Computed values

With PBE, we obtain for orthorhombic GeSi2O6 (space group #21) (in the unit cell of SnSi2O6) an electron effective mass of 0.51 m_e. With PBE, we obtain for a 2D sheet of MnBiSbTe4 (isotropic in-plane strain of +2.4%) an electron effective mass of 0.10 m_e. Calculations on rhombohedral KLiTa2O6 (space group #155) with PBE yield an electron effective mass of 0.49 m_e. With PBEsol, we obtain for LaLu5Al2O12 (space group Cm) an electron effective mass of 0.39 m_e. Calculations on tetragonal Hf3ZrO8 (space group #115) (-2.4% equibiaxial strain in (001)) with LDA yield an electron effective mass of 0.99 m_e. Calculations on orthorhombic Ba2LaTaO6 (space group #25) (at 2 GPa) with PBEsol (remark: doubtful: two programs disagree under PBEsol) yield an electron effective mass of 2.01 m_e. Calculations on Li2BaTa2O7 (space group I4/mmm) with SCAN yield an electron effective mass of 0.44 m_e. With LDA, we obtain for triclinic Re2S4Cl5 (space group #1) (remark: doubtful) an electron effective mass of 3.56 m_e. With GLLB-SC, we obtain for triclinic BaPb2As2O8 (space group #1) (+1% equibiaxial strain in (010)) an electron effective mass of 0.56 m_e. Calculations on monoclinic MgZn7O8 (space group #8) (uniaxial [100] strain of +3%, laterally clamped) with PBE+D3(BJ) yield an electron effective mass of 0.18 m_e. With r2SCAN, we obtain for monoclinic CuInW2O8 (space group #3) (remark: doubtful) an electron effective mass of 2.07 m_e. With revPBE, we obtain for cubic Sr2Ta2O7 (space group #227) (in the unit cell of Ca2Ta2O7) an electron effective mass of 0.71 m_e. Calculations on h-BN with PBE yield an electron effective mass of 0.53 m_e. Calculations on orthorhombic GaAlB2N4 (space group #25) with LDA yield an electron effective mass of 0.42 m_e. With r2SCAN, we obtain for rhombohedral In3GaS6 (space group #146) (+3% equibiaxial strain in (0001)) an electron effective mass of 0.08 m_e. With PBE, we obtain for ScSb5O12 (space group R-3m) an electron effective mass of 1.23 m_e. Calculations on rhombohedral CdZrO3 (space group #161) (+1% equibiaxial strain in (10-10)) with PBEsol yield an electron effective mass of 0.41 m_e. Calculations on In2Ga2SSe3 (space group P3m1) (-3% biaxial strain in the (0001) plane, other dimensions held) with PBE+D3(BJ) yield an electron effective mass of 0.13 m_e. Calculations on monoclinic In2GeSiO7 (space group #8) (uniaxial [100] strain of -3%, laterally clamped) with PBEsol yield an electron effective mass of 0.31 m_e. Calculations on 8H-SiC (space group #186) (uniaxially strained by +1.5% along [11-20]) with r2SCAN yield an electron effective mass of 0.38 m_e. In the lab, unstrained SiC (phase not stated) shows an electron mass of 0.6 m_e (mean value). With PW91, we obtain for orthorhombic Cu3TaAs2I2 (space group #35) (+1.5% equibiaxial strain in (010)) an electron effective mass of 1.26 m_e. Calculations on tetragonal RbN3 (space group #123) with PBEsol yield an electron effective mass of 0.62 m_e. Calculations on cubic LaAlO3 (space group #221) ((111) in-plane biaxial strain of +4.5%, no out-of-plane cell relaxation) with PBE+D3(BJ) yield an electron effective mass of 0.64 m_e. With GLLB-SC, we obtain for hexagonal GeSi2C3 (space group #186) an electron effective mass of 0.47 m_e.